First-principles data

compound & symmetry & theory & result \\
\hline
Ta2Mn & I4/mcm & DFT-LDA & net spin moment 0.00 μB/atom \\
Ti2WAl3 & Cmmm & r2SCAN meta-GGA & ρ(300 K) 22.8 μΩ-cm \\
InPSeSn & P3m1, trigonal & rev-vdW-DF2 & enthalpy of formation -0.21 eV atom⁻¹ \\
BaO6SrTa2 & P4/mmm, tetragonal & HSE06 hybrid DFT & V/N 13.3 Å3/atom \\